Calculated properties

Compound; Symmetry; Method; Result
MoWCl4F2; Cm; r2SCAN+rVV10; enthalpy of formation -1.53 eV/atom
Cs3MnO3 (cesium manganese oxide); P-1; r²SCAN; "D_calc 4.86 g/cm3; cohesion energy 3.59 eV/atom"